First-principles data

compound	space group	case	method	remark	result
Al2SbAs	P-4m2	interstitial Zn, an ordered alloy, with the pure elements as reservoirs	DFT-HSE06	a lower state may be missing; not checked against measurements	ΔH$_{f}$ (E$_{F}$ = E$_{VBM}$ + E$_{g}$/2) 1.70 eV; most stable charge state with the Fermi level at midgap 1 e; energy of formation for net charge +2 with the electron chemical potential at the VBM 0.63 eV; energy of formation for net charge +1 with the electron chemical potential at the VBM 1.03 eV; energy of formation for net charge 0 with the electron chemical potential at the VBM 1.91 eV
2H-MoSe$_{2}$	-	Co-on-Mo substitution (Co$_{\mathrm{Mo}}$), chemical potentials referenced to the elemental phases	r²SCAN+rVV10 with HSE06 band edges	not checked against measurements	ΔH$_{f}$ (E$_{F}$ = E$_{VBM}$ + E$_{g}$/2) 3.52 eV; most stable charge state with the Fermi level at midgap -1 e